Within HSE06 on r2SCAN geometries, an In atom (bonded to 5 O at 2.00 to 2.28 Å) in amorphous InGaZnO$_4$ quenched at 3 K/ps (quenched, defect-free, sample ID 2) (remark: such values missed their lab check, which had only other elements; a learned potential made the glass) is found to have a C_Q (e²qQ/h) of ¹¹⁵In of -352 MHz.